Br adsorbed on clean Mo(211), coverage 16.5 nm⁻² (0.97 nm² surface cell) was studied in r²SCAN+rVV10 (remark: a rebuilt layer, which a real surface needn't reach; from a provisional projection; r2SCAN+rVV10's magnetism here may be an artefact), where its average Br–Mo ICOHP of added Br bonded to 2 Mo equals -2.46 eV and its mean ICOBI per Br–Mo bond, added Br with 2 Mo neighbors equals 0.45.